DFT results

When a surface Ni atom (bonded to 6 Al and 4 Ni, and to Mg of the adsorbate; 0.1 Å below the adsorbate-free surface's top heavy atom; one of 2 alike) beside intact adsorbed MgCp2 on bare NiAl(110) (coverage 1.08 per nm²) is calculated with r2SCAN+rVV10 (remark: partly dissociated, with a bond stretched by over 18%), the shortest bond length Ni-Al is 2.40 Å, the longest bond length Ni-Al is 2.50 Å, the shortest bond length Ni-Ni is 2.75 Å, the longest bond length Ni-Ni is 2.92 Å and the bond length Ni-Mg (to the adsorbate) is 2.87 Å.